Simulation summary

| compound | space group | functional | remark | result |
|---|---|---|---|---|
| Ti8C3N4 | C2/m | r2SCAN | - | elastic constant (C44) 174 GPa; elastic constant (C55) 178 GPa; elastic constant (C66) 177 GPa; elastic constant (C15) 0.5 GPa; elastic constant (C25) -0.1 GPa; elastic constant (C35) 1.2 GPa |
| ordered Zr0.5Ti0.5O2 | I41/a, no. 88 | r2SCAN | elastically unstable | elastic constant (C11) 393 GPa; elastic constant (C12) 174 GPa; elastic constant (C13) 115 GPa; elastic constant (C33) 305 GPa; elastic constant (C44) 32.1 GPa; elastic constant (C66) -52.5 GPa |
| C12H17FN2O3 | P-1 | r²SCAN+rVV10 | - | elastic constant (C45) -2.0 GPa; elastic constant (C46) 0.0 GPa; elastic constant (C56) 1.6 GPa |
| LaY2Al6 | P6/mmm, no. 191 | r2SCAN | - | elastic constant (C11) 173 GPa; elastic constant (C12) 35.0 GPa; elastic constant (C13) 48.8 GPa; elastic constant (C33) 74.2 GPa; elastic constant (C44) 74.6 GPa |
| TbAs | Fm-3m | r2SCAN | - | elastic constant (C11) 197 GPa; elastic constant (C12) 25.4 GPa; elastic constant (C44) 44.7 GPa |
| WFe2Zn | Fm-3m, no. 225 | r2SCAN | - | elastic constant (C11) 260 GPa; elastic constant (C12) 142 GPa; elastic constant (C44) 145 GPa |
| Fe3Ni2Pt2 | C2/m, no. 12 | r2SCAN | - | elastic constant (C11) 285 GPa; elastic constant (C12) 201 GPa; elastic constant (C13) 132 GPa; elastic constant (C22) 237 GPa; elastic constant (C23) 177 GPa; elastic constant (C33) 314 GPa |
| Ta3Al2C | P4132, no. 213 | r2SCAN | - | elastic constant (C11) 374 GPa; elastic constant (C12) 142 GPa; elastic constant (C44) 147 GPa |
| LaRuAl4 | Pmma, no. 51 | r2SCAN | - | elastic constant (C11) 147 GPa; elastic constant (C12) 73.4 GPa; elastic constant (C13) 43.6 GPa; elastic constant (C22) 172 GPa; elastic constant (C23) 62.3 GPa; elastic constant (C33) 136 GPa |
| Ca8PN4 | F-43m, no. 216 | r2SCAN | - | elastic constant (C11) 58.6 GPa; elastic constant (C12) 49.2 GPa; elastic constant (C44) 21.5 GPa |
| Ca2AgIn3 | Pmm2, no. 25 | r2SCAN | - | elastic constant (C44) 39.0 GPa; elastic constant (C55) 24.9 GPa; elastic constant (C66) 27.0 GPa |
| Ca2In3Sn | Pmm2, no. 25 | r2SCAN | - | elastic constant (C44) 4.6 GPa; elastic constant (C55) 32.7 GPa; elastic constant (C66) 32.4 GPa |